{"compound": "hexagonal CdCu₆In", "space_group": "P6̄m2", "method": "r2SCAN", "basal-plane resistivity due to electron-phonon scattering at 300 K [micro-ohm cm]": 6.590, "phonon contribution to the c-axis resistivity at 300 K [micro-ohm cm]": 4.327, "electron-phonon coupling parameter": 0.294, "electronic mean free path at T = 300 K [nm]": 17.94}